Computed values

4H-CSi (No. 186), pair made of a beryllium dopant on a silicon site and an arsenic dopant on a silicon site, 4H polytype, charge 0, spin 1/2, on the hexagonal site of Si and the quasi-cubic site of Si, about C1 symmetry, nucleus: Si with 4 C at 1.86 to 1.90 Å, 1.86 Å from the atom with the most spin, the highest in isotropic coupling's size of 3 such
functional: DD-PBE0 on HSE06 geometries
spin density integrated over the atom's Voronoi cell: 0.007 electrons

wurtzite Al₀.₆₇Sc₀.₃₃N(0001) thin-film capacitor with its top and bottom Mo(110) electrodes shorted together, 8 cation planes thick, ordered alloy with zigzag chains of the rarer cation, bcc Mo strained to fit the film, abrupt single-domain model, polarized from bottom to top, with one N vacancy in the layer of cation plane 4 from the bottom, one per 83 Å², neutral cell
functional: r2SCAN+rVV10
remark: not checked against measurements
uncorrected E_vac relative to N₂ at 0 K: 4.77 eV
ΔNe (Bader, defect to bottom electrode's own atoms): 0.24
number of electrons donated by the defect to the top electrode's own atoms (Bader analysis): 0.03

NTi (No. 225), freestanding 1.06-nm-thick (100)-oriented thin film, slab of 5 atomic layers, ordered Cl adlayer (5.6 atoms/nm²) on the top surface, 300 K, transport along [001]
functional: PBEsol on rescaled r2SCAN geometries
remark: not checked against measurements
ballistic conductance per unit width for a Fermi level shift of -0.2 eV: 12.2 G₀/nm
ballistic conductance per unit width for a Fermi level shift of -0.1 eV: 12.6 G₀/nm
ballistic conductance per unit width for a Fermi level shift of +0.1 eV: 14.4 G₀/nm
ballistic conductance per unit width for a Fermi level shift of +0.2 eV: 14.8 G₀/nm

Ir thermal ALD process IrH(CO)₄/1,3-cyclohexadiene on Ir(111), doses: 10 Pa for 2 s then 100 Pa for 10 s, with 5 s purges, chd: 1,3-cyclohexadiene
functional: a mean-field microkinetic model on optB88-vdW//rev-vdW-DF2 (worse than guessing on published processes)
remark: this model missed its lab check; the model has no sink for the precursor's carbon, so any that stays limits growth; unlimited, CVD-like growth from an endless supply of gas, with solid C favoured
net Ir gain per ALD cycle at a substrate temperature of 200 °C: 680 atoms/nm²

SiO₂ on Si₀.₇₅Ge₀.₂₅(001) pseudomorphic to Si, Si atom (bonded to 3 Si at 2.32 to 2.36 Å and 1 Ge at 2.39 Å; 3.8 Å from the defect's centre; 7.8 Å into the Si0.75Ge0.25 from the interface) at a Ge vacancy (charge -1; spin moment 1 μB; 7.7 Å into the Si0.75Ge0.25 from the interface) in a stack
functional: PBEsol ΔSCF on HSE06 geometries
remark: atoms' shifts narrowly missed their lab check; one small model of the interface; the alloy is an ordered stand-in; the mean of any spin-split line; the frozen core made Si's shifts 12% too large in test molecules
Si 2p core-level shift relative to the same atom in the defect-free structure: -0.49 eV

amorphous gallium-zinc oxide (5:1 Ga:Zn), O atom (neighbours Ga at 1.84 Å (which has 5 O), Ga at 1.85 Å (3 O), Zn at 2.04 Å (5 O); 3.39 Å from the defect) at an O vacancy with two H 2.3 and 2.4 Å away (charge +1; as H2; the missing O was bonded to 3 Ga; the metals nearest to the vacant site are Ga at 1.7 Å, Ga at 2.6 Å, Ga at 2.8 Å, Ga at 2.9 Å and Ga at 3.4 Å)
functional: HSE06 on r2SCAN geometries
remark: a learned potential made the glass; this form is never the stable one in HSE06
s-like net spin within the atom's PAW radius: 0.008 electrons
p-electron spin moment of the atom within its PAW sphere: 0.061 electrons

loss of one I atom from adsorbed SiH₂I₂ to the Mo(111) surface, leaving SiH₂I* and I*
functional: harmonic transition-state theory on r2SCAN+rVV10//rev-vdW-DF2
remark: the same calculation in rev-vdW-DF2 missed its lab check on barriers; it probably has a faster way to split; the saddle is mainly another motion than the bond's breaking; a reactant or product has no intact minimum; further bonds break past the saddle
log10 kf(200 °C) in s⁻¹: 12.6
log10 kf(300 °C) in s⁻¹: 12.6
log10 kf(400 °C) in s⁻¹: 12.6

bare (100)-oriented MgO surface, ordered monolayer of the alcohol C12H26O (R-OH → RO* + H*, R = dodecyl, H* on a surface anion), 1-molecule cell, 3.79 molecules/nm²
functional: optB88-vdW on rev-vdW-DF2 geometries
remark: this kind of calculation missed its lab check; such changes were mostly too negative; protons moved, so the layer isn't quite the equation's product
change in work function after coating, taken as the vacuum-level step with band bending neglected: -0.51 eV

gaseous HfCp(NMe2)2, name: (cyclopentadienyl)bis(dimethylamido)hafnium
functional: binary-encounter-Bethe (BEB) theory on G0W0 levels//ωB97X-D3(BJ)
remark: not checked against measurements
σ_max (total electron-impact ionization): 36.0 Å²
electron ionization (EI) cross-section peak energy: 69 eV

bare Al(111), C atom (in C5H5; bonded to H and 2 C, and to Al of the surface) of the adsorbed product of the step RuCp2 → Ru(C5H5)* + C5H5*, coverage 0.91 per nm²
functional: PBEsol ΔSCF on r2SCAN+rVV10 geometries
remark: not checked against measurements; the product may have lower forms
EB(C 1s) + Φ(adsorbate-free surface) − EB(C 1s, C bonded to H, 2 C and Ru in RuCp2 gas): -1.77 eV

amorphous indium-gallium oxide (1:5 In:Ga), O atom (bonded to 1 In and 2 Ga; 2.74 Å from the defect) at an O vacancy holding one H (charge +1; as H on metal; the missing O was bonded to 1 In and 2 Ga; nearest metals Ga at 1.9 Å, Ga at 2.1 Å, In at 2.2 Å, Ga at 3.6 Å and Ga at 3.6 Å)
functional: LAK on r2SCAN geometries
remark: such values missed their lab check; a learned potential made the glass
¹⁷O C_Q: 3.80 MHz

monoclinic O₂Zr, lead dopant on a zirconium site, net magnetization 1 μB (q = -1), 0 μB (q = -2)
functional: DD-r2SCAN
remark: one charge is never the lowest (negative U); the host also self-traps holes; such values missed their lab check
emission linewidth at 0 K for hole capture by the -2 charge state: 0.55 eV

low-cristobalite SiO₂(101) (single-silanol coverage: 4.9 nm⁻²), band of the umbrella of CH3 bonded to O (one mode per cell) at the reacting site after the step O-HfCl3* + MeOH → O-HfCl2(OMe)* + HCl (earlier: HfCl4 binds at O-H and loses Cl as HCl), simulation cell of 1.6 nm²
functional: DFT (PBEsol)
remark: not checked against measurements; the product may have lower forms
absolute IR intensity A per cell (E-field perpendicular to the surface): 0.9 km/mol

θ-CuAl₂ with Ru substituted on Al sites at the (112)[1-10] symmetric tilt grain boundary, solute on the Al site 0.3 Å away from the interface plane, boundary area of 0.83 nm² per solute atom
functional: DFT (r2SCAN)
remark: not checked against measurements; it has split into two defects; the solute relaxes over 1 Å off that site
energy of the segregated solute minus that of the solute on a substitutional site in bulk CuAl₂: -1.46 eV

gaseous Ti(GeH3)(NMe2)3, name: tris(dimethylamido)(germyl)titanium
functional: PBE0-D3(BJ)//ωB97X-D3(BJ)
remark: not checked against measurements
vertical ionization energy: 7.78 eV
adiabatic ionization potential: 7.14 eV
vertical EA: -0.13 eV
EA_ad: 0.87 eV
vertical photodetachment energy of the anion: 1.44 eV

the aqueous oxidation of the Ge-Si bond of GeH2(SiH3)-SiH3 (a cluster model of SiGe) by Br2, 3 further explicit waters, etchant at 1 mol/L, one-step oxidation
functional: ωB97M-V/SMD//B3LYP-D4
remark: this method missed its lab check; ωB97M-V's barriers for Ge and SiGe are far above those from measured etch rates
gas-phase electronic contribution to the activation free energy at 25 °C: 68.4 kJ mol⁻¹
continuum solvation component of the Gibbs free energy barrier at 25 °C: -15.1 kJ mol⁻¹
zero-point vibrational energy (ZPVE) contribution to the Gibbs energy of activation at 25 °C: 4.6 kJ mol⁻¹
ΔH_therm contribution to ΔG‡(25 °C): 2.5 kJ mol⁻¹
−TΔS‡ at 25 °C: 49.2 kJ mol⁻¹